* bixbyite In₂O₃, hafnium substitutional on indium paired with a vacancy on the indium sublattice (Hf_In–V_In), charge -1, spin 1/2, on the In site with 6 O at a mean 2.18 Å and the In site with 6 O at a mean 2.19 Å, about C1 symmetry, nucleus: O with 4 In at 2.16 to 2.22 Å, 2.66 Å from the atom with the most spin: HSE (remark: this charge is never the stable one) isotropic ¹⁷O hyperfine coupling a -6.47 MHz, axial ¹⁷O hyperfine coupling b (A∥ = a + 2b) -10.2 MHz, net spin on the atom (in its Voronoi cell) 0.055 electrons, net s spin on the atom (in its PAW sphere) 0.001 electrons, net p spin on the atom (in its PAW sphere) 0.051 electrons
* polar o-HfO₂ with 3.12% of the cations replaced by Be and 1.56% of the O sites left vacant as compensation, coherent with the (001) plane of the polar phase at -2% biaxial strain, in its own most stable orientation, one SQS supercell (Hf₃₁BeO₆₃): DFT-LDA (remark: not checked against measurements) energy relative to the polar Pca21 film -20.2 meV per formula unit
* gas-phase ion-pair formation e⁻ + GaCl(NMe2)2 → GaCl(NMe2)⁻ + NMe2⁺ (rearranged) + e⁻: ωB97M-V//ωB97X-D3(BJ) (remark: not checked against measurements) thermochemical threshold energy at 0 K 6.45 eV
* NbC (#225), oxygen at an interstitial site (Oᵢ), O kicks out one C and occupies its site, H₂O and H₂ partial pressures of 1 bar each, neglecting compound formation: PBEsol on rescaled r²SCAN geometries (remark: not checked against measurements; the defect's cell may have distorted, which slightly raises its energy) log10 of the solubility in O atoms per host atom (100 °C) -53.0, log10 of the solubility in O atoms per host atom (400 °C) -29.7, log10 of the solubility in O atoms per host atom (800 °C) -18.7